Simulation summary

crystal	case	functional	remark	coverage-induced change in adsorption energy from the clean surface (positive if weaker) [eV]
SiH$_3$N(CH$_3$)$_2$* on Mo$_3$Si(110) (Si-terminated) with 16.3 O per nm² pre-adsorbed	A = 1.35 nm²	RPBE//rev-vdW-DF2	the same calculation in rev-vdW-DF2 missed its lab check on clean surfaces; the surface itself rearranges; the layer rearranges into a lower form than its reference; it may split as it lands; the search may have missed a lower arrangement of the layer; may include a further rebuilding of the surface; it binds differently on the clean surface	0.17
SiH$_2$Cl$_2$ adsorbed on silicon-terminated CoSi$_2$(111) with a precoverage of 3.4 ethylcyclopentadienyl per nm²	A = 1.49 nm²	RPBE//rev-vdW-DF2	the same calculation in rev-vdW-DF2 missed its lab check on clean surfaces; the layer has a lower arrangement that the search missed; the clean surface's cell may differ in width	0.07